Simulation summary

wurtzite GaN, pair made of a N vacancy and a Zn atom occupying a Ga lattice site (V_N–Zn_Ga) by HSE06 => pairing energy (> 0 is attractive) for (Zn_Ga-V_N)^2+ from Zn_Ga^1- + V_N^3+ 2.07 eV, pairing energy (> 0 is attractive) for (Zn_Ga-V_N)^0 from Zn_Ga^1- + V_N^1+ 1.12 eV
baddeleyite-type HfO2, pair made of interstitial F and a Lu atom occupying a Hf lattice site (F_i–Lu_Hf) by PBE0 (remark: Lu_Hf–F_i(0) can rearrange into a lower defect; the host may rearrange around Lu_Hf–F_i(0); Lu_Hf–F_i can rearrange into a lower defect; F_i(+1) can rearrange into a lower defect; F_i can rearrange into a lower defect) => pairing energy (> 0 is attractive) for (Lu_Hf-F_i)^0 from Lu_Hf^1- + F_i^1+ 0.79 eV
m-ZrO2, pair made of a C atom occupying an O lattice site and a C atom occupying an O lattice site (C_O–C_O) by r2SCAN (remark: a level of C_O–C_O may be missing) => pairing energy (> 0 is attractive) for (C_O-C_O)^4+ from C_O^1+ + C_O^3+ 4.45 eV, pairing energy (> 0 is attractive) for (C_O-C_O)^2+ from C_O^1+ + C_O^1+ 5.81 eV, pairing energy (> 0 is attractive) for (C_O-C_O)^1+ from C_O^2- + C_O^3+ 5.38 eV, pairing energy (> 0 is attractive) for (C_O-C_O)^0 from C_O^2- + C_O^2+ 4.61 eV, pairing energy (> 0 is attractive) for (C_O-C_O)^2- from C_O^2- + C_O^0 2.52 eV, pairing energy (> 0 is attractive) for (C_O-C_O)^4- from C_O^2- + C_O^2- -0.90 eV
ZrHfO4 (#7), pair made of an Y atom occupying a Zr lattice site and a Ga atom occupying a Hf lattice site (Y_Zr–Ga_Hf), compositionally ordered alloy by HSE06 => pairing energy (> 0 is attractive) for (Ga_Hf-Y_Zr)^0 from Ga_Hf^0 + Y_Zr^0 1.26 eV, pairing energy (> 0 is attractive) for (Ga_Hf-Y_Zr)^2- from Ga_Hf^1- + Y_Zr^1- -0.06 eV
beta-Ga2O3, pair made of a Sn atom occupying a Ga lattice site and a Be atom occupying a Ga lattice site (Sn_Ga–Be_Ga) by HSE06 => pairing energy (> 0 is attractive) for Fermi level at the host's own trapped hole's level -0.18 eV, pairing energy (> 0 is attractive) for EF at midgap 0.51 eV, pairing energy (> 0 is attractive) for EF at the CBM 0.51 eV, pairing energy (> 0 is attractive) for neutral pair from neutral constituents 3.50 eV
alpha-Al2O3, pair made of a Mg atom occupying an Al lattice site and a Ge atom occupying an Al lattice site (Mg_Al–Ge_Al) by HSE06 => pairing energy (> 0 is attractive) for (Ge_Al-Mg_Al)^1+ from Ge_Al^1+ + Mg_Al^0 0.10 eV, pairing energy (> 0 is attractive) for (Ge_Al-Mg_Al)^0 from Ge_Al^1+ + Mg_Al^1- 0.60 eV, pairing energy (> 0 is attractive) for (Ge_Al-Mg_Al)^2- from Ge_Al^1- + Mg_Al^1- -0.37 eV
4H-SiC (P63mc), Be on Si's site next to interstitial H by r2SCAN => pairing energy (> 0 is attractive) for (Be_Si-H_i)^1- from Be_Si^2- + H_i^1+ 2.99 eV
2H-AlN, pair made of a Hf atom occupying an Al lattice site and a B atom occupying an Al lattice site (Hf_Al–B_Al) by PBE0 => pairing energy (> 0 is attractive) for (B_Al-Hf_Al)^2+ from B_Al^1+ + Hf_Al^1+ -0.18 eV, pairing energy (> 0 is attractive) for (B_Al-Hf_Al)^1+ from B_Al^0 + Hf_Al^1+ 0.17 eV, pairing energy (> 0 is attractive) for (B_Al-Hf_Al)^0 from B_Al^0 + Hf_Al^0 0.41 eV, pairing energy (> 0 is attractive) for (B_Al-Hf_Al)^1- from B_Al^0 + Hf_Al^1- 0.81 eV
quartz (SiO2) (#154), pair made of a P atom occupying a Si lattice site and a Mg atom occupying a Si lattice site (P_Si–Mg_Si) by HSE06 (remark: the host may rearrange around Mg_Si–P_Si(+1); the host may rearrange around Mg_Si(0)) => pairing energy (> 0 is attractive) for (Mg_Si-P_Si)^1+ from Mg_Si^0 + P_Si^1+ 1.06 eV
α-quartz GeO2, pair made of an Y atom occupying a Ge lattice site and a Hf atom occupying a Ge lattice site (Y_Ge–Hf_Ge) by PBE0 (remark: Hf_Ge–Y_Ge(0) is lower with its parts further apart; Y_Ge can rearrange into a lower defect) => pairing energy (> 0 is attractive) for (Hf_Ge-Y_Ge)^0 from Hf_Ge^0 + Y_Ge^0 0.20 eV
rutile SnO2 (#136), pair made of a Zn atom occupying a Sn lattice site and a Ga atom occupying a Sn lattice site (Zn_Sn–Ga_Sn) by PBE0 => pairing energy (> 0 is attractive) for (Ga_Sn-Zn_Sn)^2- from Ga_Sn^1- + Zn_Sn^1- 0.14 eV, pairing energy (> 0 is attractive) for (Ga_Sn-Zn_Sn)^3- from Ga_Sn^1- + Zn_Sn^2- -0.72 eV
ZnGaInO4 (#10), pair made of a Zn vacancy and a N atom occupying an O lattice site (V_Zn–N_O), compositionally ordered alloy by r2SCAN (remark: the host may rearrange around N_O–v_Zn(+5); N_O–v_Zn(+5) may not be converged; N_O–v_Zn can rearrange into a lower defect; N_O(+4) may not be converged; the host may rearrange around v_Zn(+1); a lower state of v_Zn(+1) may be missing) => pairing energy (> 0 is attractive) for (N_O-V_Zn)^5+ from N_O^4+ + V_Zn^1+ 3.61 eV